DFT results

CsCl-type LiPb by DFT (r2SCAN) -> unscreened intraband plasma energy 9.57 eV, lowest plasmon energy 12.71 eV, plasmonic quality factor −ε1/ε2 at 633 nm 12, solar absorptance of an opaque sample 5 %, T_vis of a 10 nm film 44 %, mean imaginary part of the interband dielectric function from 800 to 2500 nm 11